Computed values

Formula & Case & Theory & Remark & Molecular adsorption energy, E(surface + molecule) − E(surface) − E(molecule) [eV] \\
\hline
methylated amorphous SiO2 (a model of SiOCH), with 2.8 Si-CH3 and 1.4 OH per nm² & PCl3 adsorbed, 1.45 nm² cell & optB88-vdW//r2SCAN+rVV10 & not checked against measurements; one patch of a glass that a learned potential made; the slab may have a lower form & -0.70 \\
a-Si$_3$N$_4$ with an areal density of 4.3 per nm² for NH$_2$ and 4.3 per nm² for NH & MoCl5 adsorbed on a full inhibitor layer of pinacolborane (bound by HBpin + H* → BC6H12O2* + H2; 1.7 per nm²), less one molecule per cell,, in-plane cell area 1.16 nm² & rev-vdW-DF2//r2SCAN+rVV10 & not checked against measurements; one patch of a glass that a learned potential made; the slab has a lower form & -1.46 \\
Ru (0001), bare & HfCl4 adsorbed on a full inhibitor layer of aniline (bound by aniline → C6H6N* + ½ H2; 1.9 per nm²), in-plane cell area 1.57 nm² & rev-vdW-DF2//r2SCAN+rVV10 & not checked against measurements & -2.81 \\
bare W(110) & pyrrole adsorbed, 1.13 nm² cell & rev-vdW-DF2//r2SCAN+rVV10 & this method missed its lab check on desorption & -2.37 \\